Formula  Space group  System  Functional  Result
spinel V3O4  -  biaxially strained by +2.4% in the (001) plane, cell otherwise fixed  AM05  N(E) within ~0.4 eV of EF 0.857 states/eV per atom; spin polarisation in the vicinity of the Fermi level 65.59 %; largest atomic spin magnetic moment 2.204 μB
MnCoP  Pnma  -1.5% biaxial strain in the (100) plane, other dimensions held  DFT (PBEsol)  N(E) within ~0.4 eV of EF 0.544 states/eV per atom; spin polarisation in the vicinity of the Fermi level -9.88 %; largest atomic spin magnetic moment 2.392 μB; strain energy Es 9.109 meV/atom; mean in-plane stress (negative in compression) -9.213 GPa